Calculated properties

1. Sr2HfZn (Pmma): PET-MAD, harmonic, on a structure that the potential relaxed and DFT didn't frequency of the softest zone-centre optic mode with a machine-learning interatomic potential (negative when imaginary) 4 cm-1, ω_max(Γ) (MLIP, no LO-TO splitting) 170 cm-1, minimum phonon frequency over cell-doubling q-points with a machine-learned interatomic potential (negative values denote imaginary frequencies) 2 cm-1, most negative phonon frequency (MLIP, 0 if no imaginary modes) 0 cm-1, highest phonon wavenumber calculated with a machine-learning force field 180 cm-1, average vibrational frequency calculated with a machine-learned force field 94 cm-1
2. MgMn3Te6(10-11) slab (P-31c): r2SCAN vacuum work function 5.24 eV
3. TiIr2O6 (Pbcn): r2SCAN calculated direct band gap 0.16 eV
4. HfCuSi (Pnma), (001) surface: r2SCAN surface energy γ 2.07 J m-2
5. B21C2 (C2/m): r2SCAN heat of formation -0.06 eV atom⁻¹
6. Ni5Pt7 (P4/mmm): r2SCAN magnetic moment increase Δμ/μ under 1% tensile volumetric strain 1.25 %
7. BaNi2HfO6 (Pmm2): r²SCAN+U calculated direct band gap 0.82 eV
8. Hg3BeS4 (Pmn21): r²SCAN+rVV10 heat of formation -0.44 eV atom⁻¹
9. LuAg3Br6 (R-3): r²SCAN+rVV10 magnetization M 0.00 μB/atom
10. K8MgSc6GeS16 (P2/m): HSE06 calculated E_g 1.83 eV
11. Sr3BiMn2Ti2O12 (Cc): a test of r²SCAN's magnetic order (no splitting calculated) (remark: not an altermagnet) average altermagnetic spin splitting (HSE06) 0.000 eV
12. Eu3Dy2Si3 (I4/mcm): r2SCAN (remark: 4f moments left out; the magnetic order is undecided) largest atom-resolved magnetic moment 6.85 μ_B, saturation magnetization 1.17 T, magnitude of the spin polarization at the Fermi level 41 %, E(lowest non-FM order) − E(FM) 2 meV per magnetic atom
13. Li2GeIrO6 (R3): r2SCAN B_0 95 GPa
14. TlTeF5 (Pnma): r²SCAN+rVV10 crystallographic density D_x 6.08 g/cc, ΔE vs. competing phases -86 meV/atom, atomisation energy per atom 3.58 eV atom⁻¹
15. Lu3Sc2Al3O12 garnet: G0W0 with spin-orbit coupling calculated E_g 7.11 eV
16. Sn4Si (P3): r2SCAN heat of formation 0.07 eV atom⁻¹